{"compound": "a-HfO2/a-InGaZnO4 interface with a nearby oxygen vacancy", "system": "5.1 Å into the amorphous InGaZnO4 from interface 1, at a site bonded to 2 Ga + 1 In + 1 Zn", "method": "HSE06", "remark": "one site in one model; one charge is only metastable; the defect moves or rebonds away from this site; not converged with the cell's size; a lower structure may be missing; this method missed its lab check; includes rebonding", "vertical level above valence band of amorphous InGaZnO4 (charge +1 to +2) [eV]": 1.35, "mass-weighted displacement ΔQ between the charge states (+2/+1) [amu^½ Å]": 21.1}
{"compound": "a-Al2O3/a-InGaZnO4 interface with a nearby oxygen vacancy", "system": "0.7 Å into the amorphous InGaZnO4 from interface 2, at a site bonded to 1 Al + 1 Ga + 1 In", "method": "HSE06", "remark": "one site in one model; a metastable level; the glass itself may hold the carrier; this method missed its lab check; includes rebonding", "vertical level above valence band of amorphous InGaZnO4 (charge +1 to 0) [eV]": 3.08, "relaxation energy after the vertical transition (charge +1 to 0) [eV]": 1.23, "vertical level above valence band of amorphous InGaZnO4 (charge 0 to +1) [eV]": 0.48, "relaxation energy after the vertical transition (charge 0 to +1) [eV]": 1.36, "mass-weighted displacement ΔQ between the charge states (+1/0) [amu^½ Å]": 6.0}
{"compound": "an O vacancy near the interface of amorphous SiO2 on amorphous InGaZnO4 (model 2)", "system": "4.2 Å into the amorphous InGaZnO4 from interface 1, at a site bonded to 3 Ga", "method": "HSE06", "remark": "one site in one model; one charge is only metastable; the glass itself may hold the carrier; includes a wider rearrangement of the stack; not converged with the cell's size; a lower structure may be missing; this method missed its lab check; includes rebonding", "vertical level above valence band of amorphous InGaZnO4 (charge +1 to +2) [eV]": 1.04, "relaxation energy after the vertical transition (charge +1 to +2) [eV]": 2.29, "mass-weighted displacement ΔQ between the charge states (+2/+1) [amu^½ Å]": 26.9}